Calculated properties

LDA run on As4S2TeSeCl4 (Cm) finished: electron effective mass m* = 0.49 m_e
GAM run on K3TeO3F3 (R3) finished: electron effective mass m* = 0.78 m_e
EV93 run on BaSrRhH5 (Imm2, #44), uniaxial strain ε = +2.4% along [100] finished: electron effective mass m* = 0.80 m_e
GGA-PBEsol run on Cd6S2SeTe3 (Cm, #8) finished: electron effective mass m* = 0.05 m_e
r2SCAN+D3(BJ) run on As2S2Se (R-3m, #166) (remark: doubtful) finished: electron effective mass m* = 0.19 m_e
GGA-PBEsol run on CrO (P42/mmc, #131), (001) in-plane biaxial strain of -0.8% finished: electron effective mass m* = 0.57 m_e
r²SCAN run on C14H18Br2At2N2 (P-1), at 3 GPa (remark: doubtful) finished: electron effective mass m* = 4.11 m_e
AM05 run on Sn5SiN8 (R-3m, #166), fixed Sn5GeN8 cell (remark: doubtful: the gap is so narrow that the bands may be inverted) finished: electron effective mass m* = 0.11 m_e